Compound, Case, Method, Remark, Enthalpy at 298 K relative to the separated reactants [kJ/mol]
reactant complex of the gas-phase reaction CoCp(CO) + Si(CH3)(OSiH3)3 → Co(Si(OSiH3)3)(CH3)Cp(CO), triplet; second reactant: a molecular model of a methyl; surface modeled: a low-k organosilicate, PW6B95-D3(BJ)//ωB97X-D3(BJ), not checked against measurements, -37.3